Mg2TiSiN4 (space group Pmn2_1, orthorhombic), O substitutional on N (O(N)) (site 1 of 3), 1 in 16 / HSE06 hybrid DFT / substitution energy -1.96 eV
ZrTe (space group P-6m2), V substituting for Zr, 1 in 18 / PBEsol+DMFT / largest lasting moment of a d shell in the paramagnet 2.296 μB / largest instantaneous moment of a d shell 2.889 μB
Ca2CrTaO6 (space group C2/m, monoclinic), neutral missing Cr atom (v(Cr)), 40-atom cell / WC (remark: not the ground state) / net spin moment of the cell 6 μB / largest spin moment on one atom 2.045 μB
YRh2GaSi (space group P4/nmm, tetragonal) / DFT (PBEsol) / lowest optical phonon at the zone centre (negative if imaginary) 71.19 cm⁻¹